crystal  space group  method  formation energy [eV atom⁻¹]
hexagonal CuY8P5S3  P63/mmc  r2SCAN meta-GGA  -1.9
orthorhombic lead metagermanate  Cmc21  r2SCAN meta-GGA  -1.6
tetragonal GaCuI4  I-4  DFT-LDA  -0.4
YSc2Zr2N5  R-3m  r2SCAN meta-GGA  -2.0
rhombohedral MoAlF6  R-3  r²SCAN+U+rVV10  -3.3
triclinic BiNa3Sb2Se6  P-1  r2SCAN meta-GGA  -0.8
Ag3PTe4  Pmn21  HSE06 hybrid DFT  -0.1
Zn2Ge2AsP3  C2  r²SCANh  -0.3